DFT results

Sc2InN3 (scandium indium nitride) (I4/mmm, No. 139), (110) surface plane, 6.8 Å thin film; GGA-PBEsol; mean nearest-neighbor separation 2.200 Å; geometric slab thickness excluding atomic radii 4.617 Å; shortest nearest-neighbor distance 2.165 Å
HgMg5S4Se2 (Cm, No. 8); PW91; effective mass of electrons 0.22 m0
K-Ga compound K2Ga3 (I4/mmm, No. 139), V(Ga)^{×} (5-fold site), 30-atom supercell, K-rich conditions; PET-OMAD-S (machine-learned potential); formation energy E_f 0.67 eV
GaNbO4 (gallium niobate) (C2/m, No. 12), (001) surface plane, 18.9 Å thin film; CHGNet 0.3.0 (machine-learned potential); surface formation energy 0.38 J/m2
WMo3S6Se2 (P3m1), neutral S-on-Se antisite (next to 3 Mo), 36-atom cell; PBE0@PBE; computed maximum gap around the Fermi energy 1.729 eV; computed gap between the highest occupied and lowest unoccupied levels 1.729 eV
rock-salt BaTe (Fm-3m); HSE; computed VBM–CBM gap 2.28 eV
HfTiS4 (hafnium titanium sulfide) (Pc, No. 7), (010) surface plane, 6.0 Å thin film; GGA-PBE; surface formation energy 0.29 J/m2
Ge2SiN4 (Pm, No. 6), V(N)^{×} (site 8 of 8), supercell of 28 atoms; GGA-PBEsol; mean radial shift ⟨Δr⟩ of the defect's first neighbours (negative if inward) -0.123 Å; maximum host-atom displacement 0.171 Å
WMoN2 (P3m1), neutral N vacancy (next to 3 Mo and 1 W), 36-atom cell; GGA-PBEsol; mean radial shift ⟨Δr⟩ of the defect's first neighbours (negative if inward) -0.100 Å; maximum host-atom displacement 0.129 Å
YScAl2N4 (P2/m), Zn substituting for Al (site 1 of 2), 1 in 8; LDA (remark: doubtful); total spin moment per cell 0.446 μB; largest on-site spin moment 0.036 μB
MoReS2Te2 (Imm2, No. 44), V(Te)^{×} (next to 2 Mo and 1 Re), supercell of 24 atoms; GGA-PBE; DOS within ~0.4 eV of EF 0.380 states/eV per atom
HfTiSi4 (Amm2), (010) surface, 7.2 Å film; PET-OMat-S (machine-learned potential); surface formation energy 1.84 J/m2
ZrTiSi4 (zirconium titanium silicide) (Amm2, No. 38), V(Si)^{×} (site 3 of 4), supercell size: 54 atoms, reference: pure elements; r²SCAN (remark: doubtful: it includes the strain energy of another functional's geometry); formation energy E_f 1.24 eV
Ta-Mo compound TaMo (Cmmm, No. 65), Nb(Ta), 1 of 16 replaced; GGA-PBEsol; DOS within ~0.4 eV of EF 0.698 states/eV per atom
CuO (cupric oxide) (P42/mmc, No. 131); revPBE+D3(BJ); computed VBM–CBM gap 0.00 eV
ZrTiN2 (R-3m), neutral Zr vacancy, 32-atom cell; GGA-PBE; DOS within ~0.4 eV of EF 0.321 states/eV per atom